Simulation summary

gaseous YCl3(C2H4) (name: trichloro(ethylene)yttrium) was studied in B2GP-PLYP-D3(BJ)//ωB97X-D3(BJ) (remark: not checked against measurements), where its vertical IP equals 10.92 eV, its EA_v equals 0.83 eV, its adiabatic electron affinity (AEA) equals 1.80 eV and its VDE (anion) equals 2.68 eV.